Calculated properties

We ran r2SCAN on RbP₂BiSe₆ (space group P2₁) (lattice parameters set to KP₂BiSe₆ values) and found that its computed energy gap is 2.07 eV.